Simulation summary

TiGeSi2O8 (C2, no. 5) / AM05 / hole mass (harmonic mean over directions) 2.551 m_e
Cu2Ag2In3Sn (Pmm2, no. 25) / DFT-PBEsol / density of states within about 0.4 eV of the Fermi level 0.335 states/eV per atom
WSeTe (P63mc, no. 186), 2D slab, layer number N = 1 / DFT-PBE (remark: doubtful) / electron affinity 3.85 eV
SnSi5Ge6 (P-4m2, no. 115) / DFT-PBE / bulk modulus 68 GPa
ZrVWC2 (R3m, no. 160), (11-20) facet, 7.7-Å-thick slab / DFT-PBEsol / mean distance to the nearest neighbour 2.046 Å / distance between the film's outermost nuclei 6.424 Å / shortest distance between two atoms 1.927 Å
CrMnSb2 (Pnnm, no. 58), vanadium-for-manganese substitution, site fraction 1/8 / DFT (r2SCAN) / density of states within about 0.4 eV of the Fermi level 0.371 states/eV per atom / spin polarisation near the Fermi level 48.48 % / net spin moment of the cell 54.07 μB / largest spin moment on one atom 3.912 μB
TiCoPtAl (Pmmm, no. 47) / WC (remark: doubtful: it includes the strain energy of another functional's geometry) / energy of formation -0.68 eV per atom
HfSn2SSe5 (Cm, no. 8), 2D slab, layer number N = 1 / rev-vdW-DF2 / calculated smallest direct gap 0.822 eV
magnesium cobaltite (MgCo2O4) (Fd-3m, no. 227), neutral vacancy on the cobalt sublattice (V_Co), simulation box of 28 atoms / DFT (r2SCAN) / mean outward shift of the defect site's first shell of neighbours 0.199 Å / largest shift of a host atom 0.277 Å
Ti2NF2Br (Pmmm, no. 47) / SevenNet-l3i5 (machine-learned potential) / shear modulus (Hill average) 33.17 GPa / Young's modulus (Hill average) 89.44 GPa / Poisson's ratio (Hill average) 0.348
WC-type TaC (P-6m2) / revPBE / calculated band gap 0.00 eV
Ge2SiH, sheet, with Cl for the outermost H / hybrid DFT (HSE06) / ionization potential 6.27 eV
MgCd2SeTe2 (P3m1, no. 156), bismuth-for-selenium substitution (Bi_Se), site fraction 1/4 / mBJ / net spin moment of the cell 1 μB / largest spin moment on one atom 0.494 μB
TaTiSi2, (010) slab, approximately 10 Å thick, indexed in the ordered unit cell, with Hf on the outermost Ta sites / DFT-PBE / calculated band gap 0.00 eV
ordered PtS0.5Se1.5 (Pm, no. 6), gallium-for-platinum substitution (Ga_Pt) (next to 2 S and 4 Se), site fraction 1/8 / rev-vdW-DF2 / lattice constant a 5.023 Å / lattice constant b 3.730 Å / lattice constant c 6.441 Å / mean distance from the doped site to its 6 nearest neighbours 2.561 Å / change in volume per atom 0.665 %
ThCu2, (10-11) slab, around 10 angstroms thick, outermost copper swapped out for gold / r²SCAN+SOC / density of states within about 0.2 eV of the Fermi level 0.735 states/eV per atom
ordered Ge0.125Si0.875 (Pm, no. 6) / DFT-PBE / energy of formation 0.01 eV per atom
KAu4Sn2 (I4/mcm), Rb substituting for K, 1 in 4 / DFT (r2SCAN) / lattice constant a 9.062 Å / lattice constant c 8.187 Å / mean distance from the doped site to its 8 nearest neighbours 3.553 Å / change in volume per atom 0.835 %
Ta5NbC6 (C2/m, no. 12), (010) facet, 4.8-Å-thick slab / SevenNet-0 (machine-learned potential) / surface energy 2.91 J/m²
ZrNi4As2 (P42/mnm), (001) surface, 3.7 Å film / DFT (r2SCAN) (remark: doubtful: it includes the strain energy of another functional's geometry) / surface energy 1.59 J/m²
orthorhombic germanium selenide, 2D slab, layer number N = 1 / PET-OMat-S (machine-learned potential) (remark: doubtful: it includes the strain energy of another functional's geometry) / energy of formation -0.21 eV per atom
CrB-type calcium monosilicide, (001) facet, 5.8-Å-thick slab / DFT (r2SCAN) / work function 3.55 eV
matlockite-type SrFCl / r²SCAN+rVV10 / calculated band gap 6.47 eV
Ga2AlSbAs2 (Imm2, no. 44), indium-for-gallium substitution (In_Ga) (next to 4 As), site fraction 1/10 / PBE0@PBE / calculated widest gap near the Fermi level 1.673 eV / calculated gap between filled and empty levels 1.673 eV